PdAg in P-6m2, (11-20) surface, 5.6 Å film by r2SCAN-L => work function 4.57 eV
Mg2Ag2In, (100) film, roughly 8 angstroms thick, using the ordered phase's crystallographic axes, outermost silver atoms replaced by gold by hybrid DFT (HSE06) => work function 3.93 eV
TiV2Mo (110) surface in F-43m, 4.3 Å slab by DFT (PBEsol) => work function 4.50 eV
Y4CuZn2Ga (11-20) surface in R-3m, 7.4 Å slab by DFT (LDA) => work function 3.81 eV
NbMo2 (110) surface in I4/mmm, 13.4 Å slab by BLYP => work function 3.68 eV
TiRuRhIn in F-43m, (110) surface, 8.8 Å film by r2SCAN+SOC => work function 4.39 eV
ZrFeSb in P63mc, (11-20) surface, 8.6 Å film by hybrid DFT (HSE06) (remark: doubtful) => work function 4.07 eV
Cu2Ge in P4/nmm, (001) surface, 11.9 Å film by DFT (r2SCAN) => work function 4.67 eV
SrRh2Ga2 (100) surface in I4/mmm, 6.5 Å slab by HISS+SOC => work function 3.60 eV
Ta5Nb4Ru in P4/mmm, (110) surface, 9.1 Å film by DFT (r2SCAN) => work function 4.58 eV
NiCu3Al in R3m, (11-20) surface, 6.5 Å film by DFT (PBEsol) => work function 4.49 eV
RuRh2 (11-20) surface in P-3m1, 4.0 Å slab by hybrid DFT (HSE06) => work function 4.09 eV